First-principles data

PBE+D3(BJ) run on MoWSe4 (space group Pmma), +1% isotropic strain within the (001) plane (remark: doubtful) finished: average ε_∞ = 13.41, static refractive index n(0) averaged over directions = 3.663
PBE run on InAlN2 (space group P3m1) (remark: doubtful) finished: average ε_∞ = 6.378, static refractive index n(0) averaged over directions = 2.525